Calculated properties

Task: estimate the PBEsol on r2SCAN+rVV10 geometries result for a slab model of the antipolar orthorhombic Pbca HfO₂ (001) surface (free-standing, 2 cation layers) (pristine surface, indexed using lattice parameters 10.0, 5.2 and 5.0 Å) (remark: not checked against measurements; the film left that phase as it relaxed, and what it became depends on the search).
Answer: surface excess energy per unit area relative to the parent crystal, averaged over both sides 1.408 J m⁻², energy with respect to the bulk monoclinic (P21/c) phase 1185.5 meV per cation and absolute difference in E_vac between the top and bottom surfaces 0.00 eV

Q: What does LDA on r2SCAN+rVV10 geometries give for a polar o-phase (Pca21) Hf₀.₅Zr₀.₅O₂ (111) film with 5 layers of metal ions and vacuum on both sides (polar axis c, Hf and Zr in alternate planes, at +3% biaxial strain, with 1 × (OH⁻ added on the positive face and H⁺ added on the negative face) per 48 Å² cell) (remark: not checked against measurements; includes the effect of the field from its faces' net charge)?
A: The excess energy per surface area (mean of both faces, relative to the equally strained crystal and free H2O at 0 K) is 1.262 J/m², the energy relative to the bulk monoclinic (P21/c) phase without strain and free H2O at 0 K is 517.7 meV per cation and the formation energy per pair of surface charges from the clean film and H₂O (negative when energetically favoured) is -1.699 eV.

Q: What does one-shot HSE06 on r2SCAN+rVV10 orbitals and geometries give for a free-standing (111) film of 5 cation layers cut from polar orthorhombic (Pca21) ZrO2 (polar axis c, at -3% biaxial strain, bare, faces named by its polarization as cut) (remark: not checked against measurements; the film left that phase as it relaxed, and what it became depends on the search)?
A: The slab excess energy over the equally strained bulk, divided by the combined area of both faces is 0.927 J m⁻² and the excess energy over the strain-free bulk monoclinic polymorph (P21/c) is 385.7 meV per cation.

Task: estimate the r2SCAN+rVV10 result for a free-standing (010) film of 2 cation layers cut from brookite (Pbca) TiO2 (indexed on a 9.2 × 5.4 × 5.1 Å cell, bare) (remark: not checked against measurements; the film left that phase as it relaxed, and what it became depends on the search).
Answer: surface excess energy per unit area relative to the parent crystal, averaged over both sides 1.110 J m⁻² and absolute difference in E_vac between the top and bottom surfaces 0.00 eV